| Crystal | Symmetry | Case | Theory | Remark | Result | expt. |
|---|---|---|---|---|---|---|
| Sr3Ca3Sn10 | C2 | - | DFT (r2SCAN) | - | Sr–neighbour distance averaged over the 9 closest atoms 3.480 Å; Ca–neighbour distance averaged over the 9 closest atoms 3.473 Å | - |
| radium magnesium sulfide RaMg2S3 | Immm | substitutional Bi on the S site (BiS) (6-fold site), 1 out of 27 | hybrid DFT (HSE06) | - | calculated maximum gap around the Fermi energy 0.969 eV; calculated occupied-unoccupied gap 0.948 eV; total magnetization of the cell 1 Bohr magnetons; largest on-site spin moment 0.323 Bohr magnetons | - |
| intermetallic Ti8Ru6CuAg | Fmm2 | - | DFT (r2SCAN) | - | E_form -0.57 eV/atom | - |
| titanium silicide TiSi2 | P3_212 | substitutional Nb on the Ti site (NbTi), 1 out of 9 | r2SCAN+SOC | - | DOS within ~0.4 eV of EF 0.360 states/eV per atom | - |
| ZrTi6N7 | I4/mmm | C substituting for N (site 1 of 4), 14.3% C | r2SCAN+SOC | - | DOS within ~0.4 eV of EF 0.375 states/eV per atom | - |
| Hf3ZrNi4Ga2Bi2 | C2 | - | PET-OMat-S (machine-learned potential) | - | K0 122 GPa | - |
| intermetallic Ca4Mg | I4/m | - | DFT (PBEsol) | - | DOS within ~0.2 eV of EF 1.205 states/eV per atom; GH 7.52 GPa; E_VRH 20.10 GPa; C11 31.29 GPa; C12 12.87 GPa; C13 16.30 GPa | - |
| manganese iron indium nitride Mn2FeInN | P4/mmm | neutral Fe-on-In antisite defect (FeIn), periodic cell with 30 atoms | hybrid DFT (HSE06) | - | DOS within ~0.4 eV of EF 0.296 states/eV per atom; degree of spin polarisation around EF -20.28 %; total magnetization of the cell 63.04 Bohr magnetons; largest on-site spin moment 3.665 Bohr magnetons | - |
| Cu2Sb2Se5 | C2/m | sheet, thickness 1 layer | vdW-DF2 | - | cleaving energy 0.27 J m-2 | - |
| Mg4HfZrFe2Rh8 | I4/mmm | - | DFT (PBEsol) | - | average volume per atom 14.8 Å^3/atom | - |
| intermetallic Ta5V3Mo4Os4 | P-43m | - | OFR2 | doubtful: it includes the strain energy of another functional's geometry | E_form -0.34 eV/atom | - |
| intermetallic Zr3CoBi (001) surface | P2_1/m | film thickness 13.9 Å | r2SCAN+rVV10 | - | work function φ 3.37 eV | - |
| Cs2CaClI3 | Immm | (010) surface, 12.1 Å film | HSEsol | - | ionization potential (IP) 6.28 eV | - |
| SrLa3Rh8 | R3m | neutral La vacancy (next to 4 La and 12 Rh), 36-atom cell | DFT (r2SCAN) | - | DOS within ~0.4 eV of EF 0.840 states/eV per atom | - |
| Hf4CN2 | I-4m2 | substitutional Cl on the N site (ClN) (site 1 of 2), 1 out of 10 | rev-vdW-DF2 | doubtful: it includes the strain energy of another functional's geometry | substitutional energy 4.08 eV | - |
| lead oxide PbO2 | Pnma | - | hybrid DFT (HSE06) | doubtful: it includes the strain energy of another functional's geometry | E_form -0.65 eV/atom | PbO2 (plattnerite, P42/mnm): formation enthalpy -277.4 kJ/mol (298.15 K) |
| calcium palladium germanide Ca5Pd2Ge | Fmmm | substitutional Cu on the Pd site (CuPd), 1 out of 8 | DFT (r2SCAN) | - | DOS within ~0.4 eV of EF 0.512 states/eV per atom | - |
| calcium scandium gold telluride CaScAuTe3 | P2_1/m | (100) face, film thickness 7.8 Å | PET-MAD-S 1.6 (machine-learned potential) | - | surface energy per unit area 0.51 J m-2 | - |
| barium silver copper antimonide BaAgCuSb2 | P4/nmm | (100) face, film thickness 7.1 Å | TM | - | calculated energy gap 0.00 eV | - |
| Ti2NbC | - | (100) film, about 10 Å thick (on the ordered crystal's own axes), with Hf for the outermost Ti | DFT (PBEsol) | - | calculated energy gap 0.00 eV | - |
| Y4GaAu3 | Cm | - | DFT (PBEsol) | - | average volume per atom 23.0 Å^3/atom | - |
| calcium manganese chloride CaMnCl6 | - | neutral Cl vacancy (VCl) in a sheet, periodic cell with 32 atoms | DFT (PBEsol) | - | electron affinity (EA) 6.02 eV | - |
| isokite (CaMgPO4F) | - | neutral Ca-on-Mg antisite defect (CaMg), periodic cell with 32 atoms | hybrid DFT (HSE06) | - | calculated maximum gap around the Fermi energy 7.801 eV; calculated occupied-unoccupied gap 7.801 eV | - |
| Sr3AlO | Pm-3m | - | DFT (PBEsol) | - | average volume per atom 26.7 Å^3/atom | - |
| intermetallic Pt5Zn6 | Immm | neutral Pt-on-Zn antisite defect (PtZn) (12-fold site), in the zinc-rich limit, using a cell of 33 atoms | optB88-vdW | doubtful: it includes the strain energy of another functional's geometry | defect formation energy 2.16 eV | - |
| scandium telluride Sc5Te8 | C2/m | neutral Sc vacancy (VSc) (site 1 of 3), in the scandium-rich limit, using a cell of 26 atoms | DFT (PBEsol) | - | defect formation energy 4.45 eV | - |
| intermetallic TaMn4Cd | F-43m | - | AM05 | - | magnetic moment per atom 0.32 μ_B/atom | - |
| palladium indium germanide Pd5InGe | P4/mmm | substitutional Ag on the Pd site (AgPd) (12-fold site), 1 out of 20 | DFT (r2SCAN) | - | substitutional energy 0.31 eV | - |
| 1T-PtSe2 | P-3m1 | - | r2SCAN+rVV10 | - | DOS within ~0.4 eV of EF 0.207 states/eV per atom | - |
| GaAl2AsSb2 | P3m1 | substitutional Sn on the Al site (SnAl) (site 1 of 4), 1 out of 16 | r2SCAN+rVV10 | - | substitutional energy 1.20 eV | - |
| MnSn | P6/mmm | (10-11) surface, 7.4 Å film | hybrid DFT (HSE06) | - | DOS within ~0.2 eV of EF 0.299 states/eV per atom; degree of spin polarisation around EF -21.28 %; largest on-site spin moment 4.319 Bohr magnetons | - |
| lutetium bismuth oxide LuBiO3 | R3c | (11-20) face, film thickness 11.8 Å | BEEF-vdW | doubtful: it includes the strain energy of another functional's geometry | surface energy per unit area 0.99 J m-2 | - |